r²SCAN+rVV10 predicts that vacancy-compensated Er-doped Hf0.5Zr0.5O2 (monoclinic, P21/c) with 12.5% Er on cation sites and 3.12% vacancies on O sites (zero external stress, random alloy modelled by one Hf14Zr14Er4O62 SQS) has a monoclinic angle of 98.9 degrees and an average volume per cation of 35.25 Å3.
r²SCAN+rVV10 predicts that P21/c-ZrO2 (coherent with the (011) plane of the polar phase at +2% biaxial strain, in its own most stable orientation) has a monoclinic angle of 94.2 degrees, an average volume per cation of 33.43 Å3 and a mean in-plane stress (tensile positive) of -3.0 GPa.
r²SCAN+rVV10 gives monoclinic (P21/c) ZrO2 with Gd on 6.25% of the cation sites and Nb on 6.25% of the cation sites (stress-free, one quasi-random Zr28Gd2Nb2O64 cell) a monoclinic angle of 99.0 degrees and an average volume per cation of 35.21 Å3.
r²SCAN+rVV10 predicts that monoclinic (P21/c) Hf0.5Zr0.5O2 with Sn on 6.25% of the cation sites and uncompensated vacancies on 3.12% of the O sites (stress-free, one quasi-random Hf15Zr15Sn2O62 cell) has a monoclinic angle of 98.5 degrees and an average volume per cation of 34.52 Å3.
r²SCAN+rVV10 gives monoclinic (P21/c) Hf0.5Zr0.5O2 with Y on 3.12% of the cation sites, Gd on 3.12% of the cation sites and compensating vacancies on 1.56% of the O sites (stress-free, one quasi-random Hf15Zr15YGdO63 cell) a monoclinic angle of 99.2 degrees and an average volume per cation of 35.18 Å3.
r²SCAN+rVV10 gives vacancy-compensated Er-doped Hf0.5Zr0.5O2 (monoclinic, P21/c) with 18.8% Er on cation sites and 4.69% vacancies on O sites (zero external stress, random alloy modelled by one Hf13Zr13Er6O61 SQS) a monoclinic angle of 98.6 degrees and an average volume per cation of 35.53 Å3.
r²SCAN+rVV10 predicts that monoclinic (P21/c) Hf0.5Zr0.5O2 with Fe on 18.8% of the cation sites and compensating vacancies on 4.69% of the O sites (stress-free, one quasi-random Hf13Zr13Fe6O61 cell) (remark: an electronic state is unsure) has a monoclinic angle of 99.4 degrees, an average volume per cation of 34.12 Å3 and a total magnetic moment of the cell (spin only, ferromagnetic initialization) of 30 μ_B.
r²SCAN+rVV10 gives Zr-doped m-HfO2 (P21/c), 50 cat% Zr (zero external stress, random alloy modelled by one Hf16Zr16O64 SQS) a monoclinic angle of 99.2 degrees and an average volume per cation of 34.63 Å3.